First-principles data

CoCu3Sn4 in P-3m1, no. 164 / r2SCAN+rVV10 / heat of formation 0.01 eV/atom
Sc2InAl2N5 in P-1 / optB88-vdW (remark: doubtful: it includes the strain energy of another functional's geometry) / heat of formation -1.53 eV/atom
YFeIn5 in P4/mmm, no. 123 / DFT-HSE06 / heat of formation -0.25 eV/atom
Mn6GaGe in P-6m2 / r2SCAN+rVV10 / heat of formation -0.13 eV/atom
ZnCd3SeTe3 in R3m, no. 160 / DFT-HSE06 (remark: doubtful: it includes the strain energy of another functional's geometry) / heat of formation -0.59 eV/atom
Zr6N6TeS2 in P-31m, no. 162 / PET-MAD-S 1.6 (machine-learned potential) / heat of formation -1.87 eV/atom
SrSi4O9 in C2 / DFT-PBEsol / heat of formation -2.91 eV/atom
SrAu2ZnSn in C2, no. 5 / DFT-PBEsol / heat of formation -0.51 eV/atom
HNiS2 in Pmn21 / DFT (LDA) (remark: doubtful: it includes the strain energy of another functional's geometry) / heat of formation -0.40 eV/atom
Rh2Al3 in P-3m1, no. 164 / WC (remark: doubtful: it includes the strain energy of another functional's geometry) / heat of formation -0.82 eV/atom
Hf2RuPt in Pmmm, no. 47 / SevenNet-0 (machine-learned potential) (remark: doubtful: it relaxed to a cell whose proportions differ from the given one's by over 8%) / heat of formation -0.89 eV/atom
NbCo2Sb in Fm-3m, no. 225 / DFT-r2SCAN / heat of formation 0.04 eV/atom
Sr4Ni3P in Pmm2 / DFT-HSE06 / heat of formation -0.31 eV/atom
Sr2MgHgAs4 in I-4m2, no. 119 / DFT-PBEsol / heat of formation -0.68 eV/atom
Na2LiCu3Si6 in R32, no. 155 / DFT-PBEsol / heat of formation 0.24 eV/atom
Au4Ga3P3 in P3m1, no. 156 / DFT-r2SCAN / heat of formation 0.11 eV/atom
Hg4ZnS4Se in R3m, no. 160 / SevenNet-0 (machine-learned potential) / heat of formation -0.25 eV/atom
Au2HgSnSSe3 in Cm, no. 8 / rev-vdW-DF2 (remark: doubtful: it includes the strain energy of another functional's geometry) / heat of formation -0.10 eV/atom
NbRu2Mg in Fm-3m, no. 225 / DFT-HSE06 / heat of formation -0.43 eV/atom
VNi2Te6 in C2/m, no. 12 / HSE06+D3(BJ) (remark: doubtful: it includes the strain energy of another functional's geometry) / heat of formation -0.30 eV/atom
InSeF in C2/m / vdW-DF-cx / heat of formation -1.44 eV/atom
Ti3TaC2N2 in R-3m / DFT (LDA) (remark: doubtful: it includes the strain energy of another functional's geometry) / heat of formation -1.66 eV/atom
CoNiGeSi3 in R3m / RPA@r2SCAN / heat of formation -0.23 eV/atom
Na2BeSnP2 in P3m1, no. 156 / N12 / heat of formation -0.28 eV/atom
Mg3HgSe4 in Pmm2 / SevenNet-l3i5 (machine-learned potential) / heat of formation -0.97 eV/atom
RuPtAl in Cmcm, no. 63 / DFT-PBEsol / heat of formation -0.45 eV/atom
CeRu2P2 in I4/mmm, no. 139 / DFT-r2SCAN / heat of formation -1.10 eV/atom
HfNbMnFe in F-43m, no. 216 / DFT-r2SCAN / heat of formation -0.03 eV/atom
YGaBr6 in Fm-3m, no. 225 / SevenNet-l3i5 (machine-learned potential) / heat of formation -1.26 eV/atom
NbSnPt2S8 in P2/m, no. 10 / revTPSS (remark: doubtful: it includes the strain energy of another functional's geometry) / heat of formation -0.47 eV/atom
InB3N3Sb in Cm, no. 8 / DFT-r2SCAN / heat of formation -0.80 eV/atom
Ba4La4Sb3As in Amm2, no. 38 / MACE-MPA-0 (machine-learned potential) / heat of formation -0.89 eV/atom